We ran r2SCAN+rVV10 on a free-standing 2D crystal of Ni5AsTe2 [I4/mmm, No. 139] (3 layers thick) and found that its density of states N(E) averaged over approximately EF ± 0.2 eV is 0.682 states/eV per atom.